Computed values

Task: estimate the PBEsol ΔSCF on HSE06 geometries result for a Si atom (bonded to 1 O at 1.66 Å, 1 S at 2.12 Å and 2 Si at 2.34 to 2.35 Å; bonded to the added S; 1.2 Å into the Si from the interface) at a regular Si-Si bond with added S (charge 0; 0.9 Å into the Si from the interface) in a stack of nitrided SiO2 on (001) silicon (remark: atoms' shifts narrowly missed their lab check; one small model of the interface; the frozen core made Si's shifts 12% too large in test molecules).
Answer: core-level Si 2p binding-energy shift (relative to the mean line inside the Si without the defect) 1.30 eV, initial-state part of the Si 2p shift (relative to the mean line inside the Si without the defect) 0.93 eV and final-state (screening) part of the Si 2p shift (relative to the mean line inside the Si without the defect) 0.37 eV

Q: What does HSE06 ΔSCF on r²SCAN geometries give for an iridium interstitial (Ir_i) in 4H-carborundum [P6_3mc] (4H polytype, charge -1, atom: Si with 3 C at 1.84 to 2.03 Å and 1 Ir at 2.15 Å, 2.2 Å from the defect) (remark: such values missed their lab check; the frozen core may make Si's shifts 10 to 20% too large)?
A: The core-level Si 2p binding-energy shift (relative to the same site in the perfect crystal) is -0.93 eV and the core-level Si 2p binding-energy shift (relative to the mean over Si's sites in the perfect crystal) is -0.95 eV.